Computed values

Q: What does N12 give for Ag2FeInO4 in C2/m (remark: doubtful: it includes the strain energy of another functional's geometry)?
A: The formation energy is -0.8 eV per atom.

Q: What does MACE-MPA-0 (machine-learned potential) give for CaAuMnSi2 in I-4m2?
A: The formation energy is -0.4 eV per atom.

Q: What does HSE06 give for InCuSb in F-43m?
A: The lowest optical phonon at the zone centre (negative if imaginary) is 99.26 cm⁻¹.

Q: What does r2SCAN give for RuAg4 in R-3m (on the lattice of RuPt4) (remark: without LO-TO splitting)?
A: The highest zone-center phonon frequency is 247 cm⁻¹.

Q: What does PBEsol give for Ti2NbSn in Ama2?
A: The lowest optical phonon at the zone centre (negative if imaginary) is 85.49 cm⁻¹.

Task: estimate the HSE12 result for V8Au in I4/mmm (biaxially strained by +2% in the (001) plane, cell otherwise fixed).
Answer: calculated band gap 0.0 eV

Q: What does LDA give for ScIn2N3 in Immm (remark: doubtful: it includes the strain energy of another functional's geometry)?
A: The formation energy is -0.7 eV per atom.

Task: estimate the r2SCAN+rVV10 result for Rh2CuInB in P4/mmm.
Answer: formation energy -0.3 eV per atom

Q: What does MACE-MPA-0 (machine-learned potential) give for RbScGeCl6 in P312 (biaxially strained by -2.25% in the (10-10) plane, cell otherwise fixed)?
A: The lowest optical phonon at the zone centre (negative if imaginary) is -26.64 cm⁻¹.

Q: What does PBEsol give for Y6Ge2TeSe3 in C2?
A: The volume is 25 Å³ per atom.

Task: estimate the BEEF-vdW result for Sc2ZrN in Immm.
Answer: volume 18 Å³ per atom

Task: estimate the r2SCAN+D3(BJ) result for InGaAlVAs4 in Pm (+2.4% uniaxial strain along [100]).
Answer: net magnetic moment 0.2 μB per atom

Q: What does evGW@r2SCAN give for RbLi2F3 in I4/mmm?
A: The calculated band gap is 12.7 eV.

Q: What does TM give for Hg3TeS2 in C2?
A: The hole mass (harmonic mean over directions) is 1.048 m_e.

Task: estimate the r2SCAN result for Fr2AsCl5 in I4mm (remark: without LO-TO splitting).
Answer: highest zone-center phonon frequency 364 cm⁻¹

Q: What does SG4 give for Nb2VRh in P4/mmm?
A: The density of states within about 0.2 eV of the Fermi level is 0.891 states/eV per atom and the mean Fermi velocity is 2.976 10⁵ m/s.